Simulation summary

HfO2: the (−111) surface of monoclinic HfO2 with 1 C, 2 F and 3 H added, structure 84750e | PBEsol | energy relative to the starting structure: -5.48 eV
K$_2$Pd$_6$Sb [C2/m, #12] | r2SCAN meta-GGA | bulk elastic modulus: 80 GPa
Br$_4$CsIn$_3$ [Pmmn, #59], (121) surface | r2SCAN+rVV10 | ionization potential (IP): 4.7 eV
Ti on nitride planes Al·Al·Ga·Al·Ga·Al·Al·Al on GaN at −2.1% strain, In in channel plane 2 | PBE (remark: planes in order from the GaN) | sheet carrier density n$_s$: 12.6 10¹²/cm² | mean barrier height ⟨Φ$_B$⟩: 1.32 eV | 2DEG depth: 3.72 Å | subband level spacing ΔE$_{sub}$: 1.01 eV